{"formula": "single gas-phase pair of neutral Mg and Sr atoms", "case": "most stable electronic state found", "xc": "scalar-relativistic r²SCAN", "HOMO energy at 3 Å [eV]": -3.14, "HOMO energy at 3.25 Å [eV]": -3.21, "HOMO energy at 3.5 Å [eV]": -3.28, "HOMO energy at 3.75 Å [eV]": -3.35}
{"formula": "single gas-phase pair of neutral As and La atoms", "case": "most stable electronic state found", "xc": "scalar-relativistic r²SCAN", "HOMO energy at 2.2 Å [eV]": -3.41}
{"formula": "single gas-phase pair of neutral Zr and In atoms", "case": "most stable electronic state found", "xc": "scalar-relativistic r²SCAN", "HOMO energy at 0.3 Å [eV]": -4.71, "HOMO energy at 0.35 Å [eV]": -4.42, "HOMO energy at 0.4 Å [eV]": -4.06, "HOMO energy at 0.45 Å [eV]": -3.74, "HOMO energy at 0.5 Å [eV]": -4.13, "HOMO energy at 0.6 Å [eV]": -3.44}
{"formula": "single gas-phase pair of neutral O and Ag atoms", "case": "most stable electronic state found", "xc": "scalar-relativistic r²SCAN", "HOMO energy at 0.5 Å [eV]": -5.38, "HOMO energy at 0.6 Å [eV]": -5.19, "HOMO energy at 0.7 Å [eV]": -5.19, "HOMO energy at 0.8 Å [eV]": -5.14, "HOMO energy at 0.9 Å [eV]": -5.14, "HOMO energy at 1 Å [eV]": -5.32}
{"formula": "single gas-phase pair of neutral Cr and Ni atoms", "case": "most stable electronic state found", "xc": "scalar-relativistic r²SCAN", "HOMO energy at 0.25 Å [eV]": -5.23, "HOMO energy at 0.3 Å [eV]": -5.59, "HOMO energy at 0.35 Å [eV]": -4.64, "HOMO energy at 0.4 Å [eV]": -5.58, "HOMO energy at 0.45 Å [eV]": -5.46, "HOMO energy at 0.5 Å [eV]": -5.10}
{"formula": "single gas-phase pair of neutral Rh and La atoms", "case": "most stable electronic state found", "xc": "scalar-relativistic r²SCAN", "HOMO energy at 0.35 Å [eV]": -4.95, "HOMO energy at 0.4 Å [eV]": -4.61, "HOMO energy at 0.45 Å [eV]": -3.91, "HOMO energy at 0.5 Å [eV]": -4.33, "HOMO energy at 0.6 Å [eV]": -5.35, "HOMO energy at 0.7 Å [eV]": -3.68}
{"formula": "single gas-phase pair of neutral Ca and Cd atoms", "case": "most stable electronic state found", "xc": "scalar-relativistic r²SCAN", "HOMO energy at 3.25 Å [eV]": -3.56}
{"formula": "single gas-phase pair of neutral Zn and I atoms", "case": "most stable electronic state found", "xc": "scalar-relativistic r²SCAN", "HOMO energy at 2.2 Å [eV]": -5.42, "HOMO energy at 2.4 Å [eV]": -5.73}
{"formula": "isolated neutral Sc–Sc atom pair", "case": "most stable electronic state found", "xc": "scalar-relativistic r²SCAN", "HOMO energy at 1.8 Å [eV]": -2.43, "HOMO energy at 2 Å [eV]": -2.86, "HOMO energy at 2.2 Å [eV]": -2.68}
{"formula": "single gas-phase pair of neutral Pt and Pb atoms", "case": "most stable electronic state found", "xc": "scalar-relativistic r²SCAN", "HOMO energy at 0.45 Å [eV]": -3.78, "HOMO energy at 0.5 Å [eV]": -4.50, "HOMO energy at 0.6 Å [eV]": -2.05, "HOMO energy at 0.7 Å [eV]": -3.06, "HOMO energy at 0.8 Å [eV]": -3.74, "HOMO energy at 0.9 Å [eV]": -4.89}
{"formula": "single gas-phase pair of neutral Ar and Y atoms", "case": "most stable electronic state found", "xc": "scalar-relativistic r²SCAN", "HOMO energy at 1.2 Å [eV]": -2.93, "HOMO energy at 1.3 Å [eV]": -3.09, "HOMO energy at 1.4 Å [eV]": -2.66, "HOMO energy at 1.5 Å [eV]": -2.49, "HOMO energy at 1.6 Å [eV]": -2.44, "HOMO energy at 1.8 Å [eV]": -2.53}
{"formula": "single gas-phase pair of neutral Mg and Te atoms", "case": "most stable electronic state found", "xc": "scalar-relativistic r²SCAN", "remark": "the basis may hold a barely bound electron too tightly", "HOMO energy at 0.4 Å [eV]": 0.33}
{"formula": "single gas-phase pair of neutral He and Cl atoms", "case": "most stable electronic state found", "xc": "scalar-relativistic r²SCAN", "HOMO energy at 2 Å [eV]": -8.31, "HOMO energy at 2.2 Å [eV]": -8.35, "HOMO energy at 2.4 Å [eV]": -8.39, "HOMO energy at 2.6 Å [eV]": -8.41}
{"formula": "single gas-phase pair of neutral Ca and Sb atoms", "case": "most stable electronic state found", "xc": "scalar-relativistic r²SCAN", "HOMO energy at 2 Å [eV]": -4.03, "HOMO energy at 2.2 Å [eV]": -3.83, "HOMO energy at 2.4 Å [eV]": -3.94, "HOMO energy at 2.6 Å [eV]": -3.71}
{"formula": "single gas-phase pair of neutral Be and La atoms", "case": "most stable electronic state found", "xc": "scalar-relativistic r²SCAN", "HOMO energy at 0.9 Å [eV]": -3.45, "HOMO energy at 1 Å [eV]": -3.37, "HOMO energy at 1.1 Å [eV]": -3.31, "HOMO energy at 1.2 Å [eV]": -3.27, "HOMO energy at 1.3 Å [eV]": -3.24, "HOMO energy at 1.4 Å [eV]": -3.21}
{"formula": "single gas-phase pair of neutral K and In atoms", "case": "most stable electronic state found", "xc": "scalar-relativistic r²SCAN", "HOMO energy at 2 Å [eV]": -2.92, "HOMO energy at 2.2 Å [eV]": -2.81, "HOMO energy at 2.4 Å [eV]": -2.71, "HOMO energy at 2.6 Å [eV]": -2.62, "HOMO energy at 2.8 Å [eV]": -2.85, "HOMO energy at 3 Å [eV]": -2.70}